| crystal | symmetry | system | method | result |
|---|---|---|---|---|
| ordered Ba0.25Sr0.75Se0.25Te0.75 | Amm2 | - | mTASK | calculated smallest direct gap 3.491 eV |
| ordered Mg0.5Cd0.5S0.75Se0.25 | Amm2 | - | MN12-SX | calculated band gap 2.6 eV |
| Ir3Rh3Al2 | Pmmm | - | PBEsol | volume 14 Å³ per atom |
| LiAgAl2Se4 | I-4 | - | r2SCAN | volume 24 Å³ per atom |
| W4C3 | R-3m | on the lattice of V4C3 | HSE12+SOC | density of states within about 0.2 eV of the Fermi level 0.298 states/eV per atom |
| HfRuRhIn | P-43m | -1.5% biaxial strain in the (111) plane | r2SCAN | lattice constant a 6.377 Å; density 12.74 g/cm³; mean distance to the nearest neighbour 2.733 Å; shortest distance from Ru to its first shell of neighbours 2.712 Å; longest distance from Ru to its first shell of neighbours 2.803 Å; strain normal to the (111) plane 1.150 % |
| C40 TiSi2 | - | +1% uniaxial strain along [1-100] | PBEsol | density of states within about 0.2 eV of the Fermi level 0.401 states/eV per atom; energy relative to the unstrained cell 1.405 meV/atom; uniaxial stress, positive in tension 3.148 GPa |
| W5CoRu5Pt | Imm2 | on the lattice of Nb5CoRu5Pt | r2SCAN | density of states within about 0.4 eV of the Fermi level 0.843 states/eV per atom; spin polarisation near the Fermi level 1.25 %; largest spin moment on one atom 1.816 μB |